DFT results

formula & symmetry & case & method & remark & result \\
\hline
KRbGa2F6 & P1 & - & SCAN & doubtful: it includes the strain energy of another functional's geometry & enthalpy of mixing ΔH_mix from the P-1 end members RbGaF3 and KGaF3 2.384 meV atom⁻¹ \\
TiNi2Al3 & P-3m1 & fixed CoNi2Al3 cell & r2SCAN & - & ⟨dNN⟩ 2.376 Å; mean distance between the titanium site and the 8 closest atoms 2.596 Å \\
B11 TiAg & - & sheared by +3.6% between the [100] and [001] axes & HSE06 & - & computed energy gap 0.00 eV \\
KTlS & P3m1 & - & PBEsol & - & enthalpy of formation -0.71 eV atom⁻¹ \\
SrTl2P2 & P63/mmc & - & LDA & - & volume 26.1 Å³ per atom \\
CuAl2Ga3O8 & R3m & - & PBEsol & - & enthalpy of formation -2.08 eV atom⁻¹ \\
AcAg2BS4 & I222 & - & rMGGAC & - & effective mass of electrons 0.56 m_0 \\
GaAl4Sb2As3 & R3m & - & HSE06 & doubtful: it includes the strain energy of another functional's geometry & enthalpy of formation -0.42 eV atom⁻¹ \\